Computed values

| crystal | case | method | remark | shortest bond length W-W [Å] | longest bond length W-W [Å] | bond length W-N (to the adsorbate) [Å] |
|---|---|---|---|---|---|---|
| bare W(110) | surface W atom (bonded to 10 W, and to N of the adsorbate; 0.2 Å above the adsorbate-free surface's top heavy atom; one of 3 alike) beside intact adsorbed Zr(NMe2)4, coverage 0.88 per nm² | r2SCAN+rVV10 | at best metastable, as a reacted form is lower | 2.74 | 3.25 | 2.30 |